Computed values

compound, space group, case, theory, surface energy [J m-2]
(10-12)-oriented hexagonal GeNi₃ surface, P6₃/mmc, NSP calculation, DFT-r2SCAN, 2.06
(10-10)-oriented MAX-phase CGaZr₂ surface, -, -, DFT-r2SCAN, 1.72
(112)-oriented tetragonal Be₂Fe₂RuSi₃ surface, P4/mmm, NSP calculation, DFT-r2SCAN, 2.14
(100)-oriented cubic Ga₇P₈Sc surface, F-43m, -, DFT-r2SCAN, 1.10